Formula	Symmetry	Case	Functional	Result
BaAg2F8	I422	-	DFT-PBEsol	lowest q = 0 optical phonon frequency ν_opt (minus sign if imaginary) 12.07 cm-1; average high-frequency dielectric constant 2.592; mean long-wavelength refractive index 1.610
CaZnGa2Al	I-4m2	+3% biaxial strain in the (001) plane	DFT-PBEsol	lowest q = 0 optical phonon frequency ν_opt (minus sign if imaginary) 67.87 cm-1
CuF3	P6_322	-3% biaxial strain in the (10-10) plane, other dimensions held	DFT (r2SCAN)	lowest q = 0 optical phonon frequency ν_opt (minus sign if imaginary) 171.9 cm-1
Y2NBi	P4/nmm	-	DFT-PBEsol	lowest q = 0 optical phonon frequency ν_opt (minus sign if imaginary) 49.82 cm-1
Rb2PoCl6	I4/m	-	DFT (LDA)	lowest q = 0 optical phonon frequency ν_opt (minus sign if imaginary) 41.18 cm-1
L12 TiIr3	-	+2% biaxial strain in the (111) plane, other dimensions held	hybrid DFT (HSE06)	lowest q = 0 optical phonon frequency ν_opt (minus sign if imaginary) 115.5 cm-1
Y2Sc6C	Fm-3m	-	DFT-PBEsol	lowest q = 0 optical phonon frequency ν_opt (minus sign if imaginary) 67.58 cm-1; EPC constant λ 0.593; mean free path of electrons at room temperature 1.695 nm
CoPd3Si8	Cmmm	-	PET-OMat-S (machine-learned potential)	lowest q = 0 optical phonon frequency ν_opt (minus sign if imaginary) 26.26 cm-1